First-principles data

According to HSE06 on r2SCAN geometries, an In atom (bonded to 4 O and 1 H; to 4 O without the defect; 2.15 Å from the defect) at an O vacancy with one H 2.2 Å away (charge -1; as H on metal; the missing O was bonded to 2 Ga and 1 Zn; the metals nearest to the vacant site are Ga at 1.6 Å, Zn at 1.7 Å, Ga at 2.7 Å, Zn at 3.1 Å and Zn at 3.2 Å) in amorphous indium gallium zinc oxide with an atomic ratio of In:Ga:Zn = 1:1:2 (remark: such values missed their lab check, which had only other elements; a learned potential made the glass; metals trap two of the electrons, and in HSE06 such forms are almost never as stable as charge +1; includes a lasting rearrangement of the glass; the sign means little, as η is near 1) has a ¹¹⁵In nuclear quadrupole coupling constant (C_Q) of -223 MHz. According to collision-limit rate theory on PW6B95-D3(BJ)//ωB97X-D3(BJ), the gas-phase reaction HfH2Cl2 + H2 → HfH3Cl + HCl (remark: the same calculation in ωB97M-V missed its lab check on rates; no saddle was found, and the real rate may be far lower) has a decadic logarithm of an upper limit on the reaction rate constant in cm³ per molecule per second at 100 °C in the high-pressure limit of -37.8, a decadic logarithm of an upper limit on the reaction rate constant in cm³ per molecule per second at 200 °C in the high-pressure limit of -31.5, a decadic logarithm of an upper limit on the reaction rate constant in cm³ per molecule per second at 300 °C in the high-pressure limit of -27.4 and a decadic logarithm of an upper limit on the reaction rate constant in cm³ per molecule per second at 400 °C in the high-pressure limit of -24.6. At the DD-PBE0 on HSE06 geometries level, Ta(Ga) in wurtzite GaN (charge +1, spin 1/2, about Cs symmetry, nucleus: N with 3 Ga at 1.98 Å and 1 Ta at 2.05 Å, 2.05 Å from the atom with the most spin) shows an a_iso(¹⁴N) of -3.75 MHz, a nitrogen-14 anisotropic hyperfine parameter (A∥ − a)/2 of 1.68 MHz, an e²Qq/h (¹⁴N) of -0.93 MHz and a ∫(ρ↑ − ρ↓) dV over the atom's Voronoi cell of 0.051 electrons. At the PBEsol at r2SCAN's lattice level, the W(Hf)-H(i) associate in monoclinic HfO2 (charge 0, C1 symmetry, local vibrational mode: the 2nd highest of 3, a bend or wag of H across its bond to W) shows a ν_harm of 1194 1/cm. At the DFT-r2SCAN level, an O atom (bonded to 3 In and 1 Zn; 3.39 Å from the defect) at interstitial H (charge +1; as a hydroxyl; nearest metals In at 2.6 Å, In at 2.7 Å, In at 2.8 Å, In at 2.9 Å and Ga at 3.1 Å) in amorphous indium gallium zinc oxide with an atomic ratio of In:Ga:Zn = 4:2:3 (remark: such values missed their lab check; a learned potential made the glass) shows a ¹⁷O C_Q of -2.45 MHz and a quadrupolar asymmetry of 0.71. According to r2SCAN+rVV10, the reaction Ti-O + H2S → Ti-SH + H-O of one molecule with one Ti-O bond in amorphous TiO2 (at one 2.08 Å bond picked for a low transition state and for a low product, with the attacked Ti bonded to 5 O, and the leaving O to 2 Ti at an angle of 143° to the bond) (remark: this method missed its lab check on reaction energies; a learned potential made the glass; other bonds change too; the search is unsure in glasses with a metal; the attacked bond doesn't fully break; includes a lasting rearrangement of the glass) has a net reaction energy E_rxn (reference: molecule in vacuum and empty glass matrix, negative values favorable) of -0.11 eV. According to DFT-r2SCAN, an O atom (bonded to 1 In and 2 Ga; 2.47 Å from the defect) at an O vacancy (charge 0; the missing O was bonded to 2 In and 2 Ga; nearest metals Ga at 1.5 Å, In at 1.8 Å, In at 2.2 Å, Ga at 2.5 Å and Ga at 3.7 Å) in a-In-Ga-O (cation ratio In:Ga = 1:2) (remark: such values missed their lab check; a learned potential made the glass) has a ¹⁷O C_Q of 4.82 MHz and a quadrupolar asymmetry of 0.41. At the transition-state theory on RPBE with r2SCAN+rVV10's prefactor level, a single Hf atom adsorbed at an A-type, square-microfaceted step of Ir(111) (remark: the same calculation in r2SCAN+rVV10 missed its lab check on barriers; the prefactor is assumed, and may be tenfold off) shows an exchange rate per path for step descent at 25 °C of 4.6 s⁻¹, an exchange rate per path for step descent at 100 °C of 1000 s⁻¹, an exchange rate per path for step descent at 250 °C of 480000 s⁻¹ and an exchange rate per path for step descent at 400 °C of 1.4e+07 s⁻¹. According to r2SCAN+rVV10, the reaction Si-O + HCl → Si-Cl + H-O of one molecule with one Si-O bond in amorphous La2Si2O7 network (at one 1.61 Å bond picked for a low transition state, with the attacked Si bonded to 4 O, and the leaving O to 1 Si and 2 La at angles of 99° and 109° to the bond, before the molecule comes) (remark: a learned potential made the glass) has a Bader atomic charge Q of the attacked silicon centre of 3.21 e and a Bader effective charge of the departing O atom of -1.52 e. According to r2SCAN on HSE06 geometries, the Ca(Al)-Ti(Al) associate in wurtzite AlN (charge +1, spin 1/2, about C1 symmetry, nucleus: Ca with 5 N at 2.16 to 2.84 Å, part of the defect, 2.21 Å from the atom with the most spin) has a ⁴³Ca quadrupolar coupling constant C_Q of 3.03 MHz and a ∫(ρ↑ − ρ↓) dV over the atom's Voronoi cell of 0.047 electrons. At the r2SCAN-D4/SMD//B3LYP-D4 level, the reaction of S(O)2(OH)(OOH) with Si(SiH3)4 in water to give H2SO4 and Si(SiH3)3(OSiH3) (undissociated molecules at 1 mol/L in pure water, no explicit solvent) (remark: checked against only a few measurements) shows a Δ_rG(25 °C) of -466.2 kJ/mol. At the rev-vdW-DF2 level, solid Y(thd)3(bipy) (molecular crystal, space group P-1, 2 formula units per primitive cell, hypothetical packing copied from the Dy analogue) (remark: this method missed its lab check on differences between like compounds; melting and decomposition are ignored; this method overstates metal-organics' vapor pressures, on average over tenfold; this functional's sublimation energies depend on the pseudopotentials) shows a log10 vapour pressure (Pa) at 25 °C of -12.5, a log10 vapour pressure (Pa) at 175 °C of -0.7, a log10 vapour pressure (Pa) at 225 °C of 1.7, a log10 vapour pressure (Pa) at 275 °C of 3.5 and a T_subl at p_sat = 1 Torr of 510 K. At the HISS level, F on N's site with added H near the interface of Si3N4 on the polar faces of GaN (3.2 Å into the GaN from interface 1, the Ga face, (0001), of GaN against Si3N4) (remark: one site in one model; not checked against measurements) shows an E_bind of H (isolated-atom reference, positive = stable against loss of the atom), same charge +1 with and without the atom of 2.76 eV, a H binding energy E_b (free-atom reference, positive if bound, E_F at GaN midgap) of 1.65 eV and a BE w.r.t. free H atom (positive = bound, E_F at GaN CB edge) of 1.56 eV. At the HSE06 (relaxed in HSE06) level, F_O in amorphous Ga-Zn oxide (Ga:Zn = 2:1) (remark: a learned potential made the glass; not checked against measurements) shows a SD of the (+1/-1) CTL over sites of 0.24 eV. At the RPBE level, diffusion of the pair of substitutional S and a vacancy on Si sites along the (101) twin boundary in C54 TiSi2 (with a the shortest axis and c the longest) (remark: not checked against measurements) shows a ΔE_seg (reference: same defect in bulk TiSi2, negative = segregation favored) of -1.17 eV. According to CCSD(T)//ωB97X-D3(BJ), gaseous VCpF (name: (cyclopentadienyl)fluorovanadium) (remark: not checked against measurements; a ground state's spin is unsure; the ion is at best metastable; a dipole-bound anion wouldn't show in this basis) has an EA_adiab of -0.08 eV. According to DFT-r2SCAN, Ge:Cd (Fd-3m, [Cd] = 6.8×10²⁰ cm⁻³, 1.56% of Ge sites) (periodic array of neutral dopants, at the undoped r2SCAN lattice, no spin-orbit coupling, conduction band edge taken at L) (remark: not checked against measurements) has an E_V − E_F (undoped host with the same number of holes in jellium) of 0.491 eV. According to DFT-r2SCAN, the Ga(Al)-La(Al) associate in α-Al2O3 (in its lowest form at each charge) (remark: the supercell may bias an open shell's anisotropy; not checked against measurements) has a ∂E^f/∂ε_biax, (001) plane, tensile ε > 0, q = +1, E_F = VBM of -573 meV/%, a strain derivative of the defect formation energy for uniaxial stress along [100] (tensile strain positive), charge state +1, E_F at the VBM, minimum over defect orientations of -219 meV/% and a max ∂E_form/∂ε for [100] uniaxial stress, tension positive, maximum taken over orientations, charge state q = +1, ε_F = VBM of -183 meV/%. According to r2SCAN on r2SCAN+rVV10 geometries, reacted HF (split into F (on Ga) and H2O (with OH from the slab, with no bond to the surface)) on hydroxylated β-Ga2O3(010) surface with 5.8 terminal and 5.8 bridging OH groups per nm² (coverage 0.73 per nm²) (remark: other products may be lower) has an adsorbate-induced vacuum level shift relative to the adsorbate-free surface of -0.05 eV. At the DFT-r2SCAN level, the Sc(Zr)-Sc(Zr) associate in monoclinic ZrO2 (charge 0, atom: Sc with 7 O at 2.08 to 2.25 Å, part of the defect) shows a net Bader charge on Sc in the ground state of 2.08 e. According to rev-vdW-DF2, the CH2C(O)CHC(CH)O* fragmentation step giving CH2C(O)CHCO* + CH* on an Pt(111) slab has a C–C separation in the transition state of the bond undergoing scission of 1.84 Å, a magnitude of the imaginary vibrational wavenumber at the saddle point, slab kept rigid of 512 1/cm, a net Bader charge of the adsorbate at the transition state of -0.44 e and a zero-point energy contribution to the forward activation barrier of -0.10 eV. At the PBEsol on HSE06 geometries level, the Y(La)-O(i) associate in hexagonal La2O3 (charge -1, spin 1/2, about Cs symmetry, nucleus: La with 7 O at 2.28 to 2.77 Å, 4.65 Å from the atom with the most spin) (remark: this charge is never the stable one) shows a ∫(ρ↑ − ρ↓) dV over the atom's Voronoi cell of 0.003 electrons. At the DFT-PBEsol level, Ba-Nb co-doped m-HfO2 (P21/c), 6.25 cat% Ba and 12.5 cat% Nb (stress-free, one quasi-random Hf26Nb4Ba2O64 cell) shows a mean static relative permittivity at constant strain of 21.9, a smallest principal static relative permittivity, strain-clamped of 17.1, an intermediate principal clamped static permittivity ε^S of 24.0 and a largest principal static dielectric constant at fixed strain of 24.5. At the PBEsol (partly with r2SCAN force constants) + T-matrix and Boltzmann transport level, Ag(Ga) in GaInZnO4 (No. 160) (ordered model, neutral, 1e20 defects/cm³, averaged over directions) (remark: the same calculation in r2SCAN missed its lab check; the real, disordered material conducts heat much less well) shows a κ_lat(200 K) of 29.6 W m-1 K-1, a κ_lat(400 K) of 13.5 W m-1 K-1 and a κ_lat(600 K) of 8.88 W m-1 K-1.